compound & case & theory & remark & result \\
\hline
an O vacancy with added N near the interface of amorphous SiO2 on amorphous InGaZnO4 (model 2) & 1.3 Å into the amorphous InGaZnO4 from interface 2 & TASK & one site in one model; shallow levels aren't counted; the defect moves or rebonds away from this site; includes a wider rearrangement of the stack; a more oxidized form may be more stable & stable defect charge at E$_F$ − E$_V$ = 0, with E$_V$ that of a-InGaZnO$_4$ 5 e \\
interstitial O near the a-Al$_2$O$_3$/a-InGaZnO$_4$ interface & 5.0 Å into the amorphous Al2O3 from interface 2, bonded to 1 O at charge +2, bonded to 3 Al at charge -2 & HSE06 & one site in one model; shallow levels aren't counted; its depth differs with its charge & stable defect charge at E$_F$ − E$_V$ = 0, with E$_V$ that of a-InGaZnO$_4$ 2 e; stable charge q with the Fermi energy at the amorphous InGaZnO$_4$ conduction-band edge -2 e \\